First-principles data

amorphous mixed oxide of indium, gallium and zinc in the atomic proportions 1:1:4, Zn atom (bonded to 4 O; to 5 O without the defect; 3.72 Å from the defect) at interstitial H (charge +1; as a hydroxyl; nearest metals Zn at 2.4 Å, In at 2.5 Å, Zn at 2.5 Å, In at 2.6 Å and Zn at 2.7 Å) by r²SCAN (remark: not checked against measurements; a learned potential made the glass; includes a lasting rearrangement of the glass; without the cell's charged background, about 0.2 eV higher per unit of positive charge; with the core hole its sign may differ) -> initial-state Zn 1s core-level shift (CLS) from the mean Zn binding energy in the defect-free film 0.31 eV, defect-induced initial-state shift in the Zn 1s binding energy of the same atom 0.20 eV
amorphous mixed oxide of indium, gallium and zinc in the atomic proportions 5:1:6, Zn atom (bonded to 6 O; 3.68 Å from the defect) at an O vacancy (charge 0; the missing O was bonded to 1 In, 1 Ga and 2 Zn; nearest metals Ga at 1.4 Å, Zn at 1.6 Å, Zn at 1.7 Å, In at 2.7 Å and Zn at 3.3 Å) by r²SCAN (remark: not checked against measurements; a learned potential made the glass; with the core hole its sign may differ) -> initial-state Zn 1s core-level shift (CLS) from the mean Zn binding energy in the defect-free film 0.30 eV, defect-induced initial-state shift in the Zn 1s binding energy of the same atom -0.01 eV
Ga-Zn-O in the amorphous phase (Ga:Zn at. ratio 2:1), Zn atom (bonded to 4 O; 3.93 Å from the defect) at interstitial H (charge +1; as a hydroxyl; nearest metals Ga at 2.4 Å, Zn at 2.4 Å, Ga at 2.6 Å, Ga at 3.1 Å and Ga at 3.3 Å) by r²SCAN (remark: not checked against measurements; a learned potential made the glass; without the cell's charged background, about 0.2 eV higher per unit of positive charge; with the core hole its sign may differ) -> initial-state Zn 1s core-level shift (CLS) from the mean Zn binding energy in the defect-free film 0.30 eV, defect-induced initial-state shift in the Zn 1s binding energy of the same atom 0.15 eV
amorphous mixed oxide of indium, gallium and zinc in the atomic proportions 1:3:6, Zn atom (neighbours O at 1.90, 1.92, 2.00 and 2.13 Å; nearest metal Zn at 2.78 Å; 2.34 Å from the defect) at an O vacancy (charge +2; the missing O was bonded to 1 Ga and 2 Zn; nearest metals Zn at 2.3 Å, Zn at 2.4 Å, Ga at 2.5 Å, Zn at 2.9 Å and Ga at 3.0 Å) by r²SCAN (remark: not checked against measurements; a learned potential made the glass; without the cell's charged background, about 0.2 eV higher per unit of positive charge; with the core hole its sign may differ) -> initial-state Zn 1s core-level shift (CLS) from the mean Zn binding energy in the defect-free film 0.87 eV, defect-induced initial-state shift in the Zn 1s binding energy of the same atom 0.78 eV
In-Zn-O in the amorphous phase (In:Zn at. ratio 1:2), Zn atom (neighbours O at 1.87, 1.90, 2.02 and 2.23 Å; nearest metal Zn at 2.86 Å; 2.55 Å from the defect) at an O vacancy (charge +2; the missing O was bonded to 1 In and 3 Zn; nearest metals Zn at 1.8 Å, In at 2.5 Å, Zn at 2.5 Å, Zn at 2.6 Å and In at 3.3 Å) by r²SCAN (remark: not checked against measurements; a learned potential made the glass; includes a lasting rearrangement of the glass; without the cell's charged background, about 0.2 eV higher per unit of positive charge; with the core hole its sign may differ) -> initial-state Zn 1s core-level shift (CLS) from the mean Zn binding energy in the defect-free film 0.55 eV, defect-induced initial-state shift in the Zn 1s binding energy of the same atom 0.66 eV
amorphous Ga-Zn oxide (Ga:Zn = 1:1), Zn atom (bonded to 4 O; 3.74 Å from the defect) at an O vacancy holding two H (charge +2; as one H on metal and a hydroxyl; the missing O was bonded to 2 Ga and 1 Zn; nearest metals Zn at 1.7 Å, Ga at 1.8 Å, Ga at 3.0 Å, Ga at 3.1 Å and Ga at 3.6 Å) by r²SCAN (remark: not checked against measurements; a learned potential made the glass; includes a lasting rearrangement of the glass; without the cell's charged background, about 0.2 eV higher per unit of positive charge; with the core hole its sign may differ) -> initial-state Zn 1s core-level shift (CLS) from the mean Zn binding energy in the defect-free film 0.42 eV, defect-induced initial-state shift in the Zn 1s binding energy of the same atom 0.68 eV
amorphous mixed oxide of indium, gallium and zinc in the atomic proportions 2:1:3, Zn atom (neighbours O at 1.94, 1.97 and 2.03 Å; H at 1.67 Å; nearest metal Zn at 2.91 Å; 1.67 Å from the defect) at interstitial H (charge -1; as H on metal; nearest metals Zn at 1.7 Å, Ga at 1.8 Å, In at 2.6 Å, Ga at 3.0 Å and Zn at 3.0 Å) by r²SCAN (remark: not checked against measurements; a learned potential made the glass; usually not the lowest form at this charge; without the cell's charged background, about 0.2 eV higher per unit of positive charge; with the core hole its sign may differ) -> initial-state Zn 1s core-level shift (CLS) from the mean Zn binding energy in the defect-free film 0.34 eV, defect-induced initial-state shift in the Zn 1s binding energy of the same atom -0.13 eV
In-Zn-O in the amorphous phase (In:Zn at. ratio 1:5), Zn atom (bonded to 4 O; 3.63 Å from the defect) at an O vacancy (charge +2; the missing O was bonded to 3 In and 1 Zn; nearest metals In at 2.3 Å, In at 2.4 Å, In at 2.7 Å, Zn at 2.8 Å and Zn at 3.2 Å) by r²SCAN (remark: not checked against measurements; a learned potential made the glass; without the cell's charged background, about 0.2 eV higher per unit of positive charge; with the core hole its sign may differ) -> initial-state Zn 1s core-level shift (CLS) from the mean Zn binding energy in the defect-free film 0.26 eV, defect-induced initial-state shift in the Zn 1s binding energy of the same atom 0.20 eV
Ga-Zn-O in the amorphous phase (Ga:Zn at. ratio 1:5), Zn atom (bonded to 4 O; 2.46 Å from the defect) at interstitial H (charge -1; as a hydroxyl; nearest metals Zn at 2.4 Å, Zn at 2.4 Å, Zn at 2.5 Å, Ga at 2.6 Å and Zn at 2.8 Å) by r²SCAN (remark: not checked against measurements; a learned potential made the glass; metals trap two of the electrons, and in HSE06 such forms are almost never as stable as charge +1; without the cell's charged background, about 0.2 eV higher per unit of positive charge; with the core hole its sign may differ) -> initial-state Zn 1s core-level shift (CLS) from the mean Zn binding energy in the defect-free film 0.18 eV, defect-induced initial-state shift in the Zn 1s binding energy of the same atom 0.08 eV
amorphous mixed oxide of indium, gallium and zinc in the atomic proportions 1:3:2, Zn atom (bonded to 4 O; 3.38 Å from the defect) at interstitial H (charge -1; as a hydroxyl; nearest metals Ga at 2.4 Å, Ga at 2.7 Å, Ga at 2.7 Å, In at 2.7 Å and In at 2.8 Å) by r²SCAN (remark: not checked against measurements; a learned potential made the glass; metals trap two of the electrons, and in HSE06 such forms are almost never as stable as charge +1; without the cell's charged background, about 0.2 eV higher per unit of positive charge; with the core hole its sign may differ) -> initial-state Zn 1s core-level shift (CLS) from the mean Zn binding energy in the defect-free film 0.21 eV, defect-induced initial-state shift in the Zn 1s binding energy of the same atom -0.02 eV
Ga-Zn-O in the amorphous phase (Ga:Zn at. ratio 5:1), Zn atom (bonded to 4 O; 3.80 Å from the defect) at an O vacancy holding one H (charge -1; as H on metal; the missing O was bonded to 3 Ga; nearest metals Ga at 1.8 Å, Ga at 1.8 Å, Ga at 2.5 Å, Ga at 3.4 Å and Ga at 3.7 Å) by r²SCAN (remark: not checked against measurements; a learned potential made the glass; metals trap two of the electrons; without the cell's charged background, about 0.2 eV higher per unit of positive charge; with the core hole its sign may differ) -> initial-state Zn 1s core-level shift (CLS) from the mean Zn binding energy in the defect-free film 0.19 eV, defect-induced initial-state shift in the Zn 1s binding energy of the same atom -0.19 eV
amorphous Ga-Zn oxide (Ga:Zn = 1:2), Zn atom (bonded to 4 O; to 5 O without the defect; 3.98 Å from the defect) at an O vacancy holding two H (charge 0; as two H on metals; the missing O was bonded to 1 Ga and 3 Zn; nearest metals Zn at 2.0 Å, Ga at 2.2 Å, Zn at 2.3 Å, Zn at 2.3 Å and Ga at 3.3 Å) by r²SCAN (remark: not checked against measurements; a learned potential made the glass; with the core hole its sign may differ) -> initial-state Zn 1s core-level shift (CLS) from the mean Zn binding energy in the defect-free film 0.17 eV, defect-induced initial-state shift in the Zn 1s binding energy of the same atom -0.02 eV
amorphous mixed oxide of indium, gallium and zinc in the atomic proportions 5:1:3, Zn atom (bonded to 4 O; 3.96 Å from the defect) at an O vacancy with one H 2.5 Å away (charge -1; as H on metal; the missing O was bonded to 2 In, 1 Ga and 1 Zn; the metals nearest to the vacant site are In at 1.8 Å, In at 1.9 Å, In at 2.7 Å, In at 3.3 Å and Ga at 3.6 Å) by r²SCAN (remark: not checked against measurements; a learned potential made the glass; it may ionize in a larger cell; metals trap two of the electrons, and in HSE06 such forms are almost never as stable as charge +1; without the cell's charged background, about 0.2 eV higher per unit of positive charge; with the core hole its sign may differ) -> initial-state Zn 1s core-level shift (CLS) from the mean Zn binding energy in the defect-free film 0.00 eV, defect-induced initial-state shift in the Zn 1s binding energy of the same atom -0.22 eV
In-Zn-O in the amorphous phase (In:Zn at. ratio 2:1), Zn atom (bonded to 5 O; 3.85 Å from the defect) at an O vacancy holding two H (charge +2; as one H on metal and a hydroxyl; the missing O was bonded to 4 In; nearest metals In at 1.9 Å, In at 2.0 Å, In at 2.4 Å, In at 2.6 Å and In at 3.3 Å) by r²SCAN (remark: not checked against measurements; a learned potential made the glass; includes a lasting rearrangement of the glass; without the cell's charged background, about 0.2 eV higher per unit of positive charge; with the core hole its sign may differ) -> initial-state Zn 1s core-level shift (CLS) from the mean Zn binding energy in the defect-free film -0.35 eV, defect-induced initial-state shift in the Zn 1s binding energy of the same atom 0.22 eV